First-principles data

Task: estimate the HSE06 on r2SCAN geometries result for an H on metal at an O vacancy holding two H (charge +2) in reduced-density amorphous InGaZnO4 (ρ = 5.24 g cm⁻³) (remark: such values missed their lab check, which had only other elements; a learned potential made the glass; some sites include a lasting rearrangement of the glass).
Answer: unsigned quadrupolar coupling C_Q of the ²H nucleus, average of 8 sites 0.070 MHz, ²H quadrupole coupling e²qQ/h (C_Q), smallest magnitude among 8 sites 0.051 MHz, unsigned quadrupolar coupling C_Q of the ²H nucleus, greatest value among 8 sites 0.081 MHz and standard deviation (1σ) of the magnitude of the ²H quadrupolar coupling constant C_Q over 8 sites 0.011 MHz